At the HSE06 hybrid DFT level, Ba2Tm2Zn8O13 (Cm) shows a volume of 14.1 Å³ per atom. According to r2SCAN meta-GGA, Sr3Pd3Cd (Cmcm) has a calculated band gap Eg of 0.00 eV. At the r2SCAN+rVV10 level, a (100) slab of CuIn5Te8 (P-4) shows an E_surf of 0.51 J m⁻². According to r2SCAN meta-GGA, CdHfN2 (P3m1) has a magnetization M of 0.00 Bohr magnetons per atom. At the r2SCAN meta-GGA level, MgGa2GeN4 (I-42m) shows an ε∞ (r2SCAN) of 5.13. According to r2SCAN meta-GGA, a (110) slab of Hf2MoIr (Fm-3m) has an E_vac − EF of 4.35 eV. At the r2SCAN meta-GGA level, ordered Ba0.5Ca0.5O (Pnma) shows an ε∞ (r2SCAN) of 3.79. According to r2SCAN meta-GGA, La4Ir2I3 (P-3m1) has an electron-phonon resistivity at 300 K along the direction of highest conductivity of 105.32 micro-ohm cm. According to HSE06 hybrid DFT, B3 BeS has a calculated smallest valence-to-conduction band separation at the same k-point of 6.80 eV. At the r2SCAN meta-GGA level, the (101) surface of Zn3Mo2O9 (P21/m) shows an ionisation energy of 6.92 eV. According to r2SCAN+DMFT at 600 K with a fixed double counting, inverse Heusler Co2FeAl (F-43m) (double counting: fixed, bands: r2scan, kelvin: 600, wavelength: 5000) has a PM-phase bandgap Eg in the DMFT calculation of optical spectra of 0.0 eV, a DMFT reflectance at 5000 nm of 81 %, an optical absorption coefficient α at λ = 5000 nm (DMFT) of 23.7 per μm, a ∫σ_DMFT(ω)dω/∫σ_band(ω)dω for ħω below 0.5 eV of 103 %, a DMFT solar absorptance of a flat surface of 37 % and a visible light transmittance of a 10 nm metal film (DMFT) of 26 %. At the r2SCAN meta-GGA level, FeRh4Si2 (R-3m) (remark: the magnetic order is undecided) shows a maximum local magnetic moment of 3.29 μ_B, a magnetization of 0.52 T, an absolute spin polarisation at the Fermi level of 2 % and a lowest energy among non-FM spin configurations, referenced to FM of 2 meV per magnetic atom.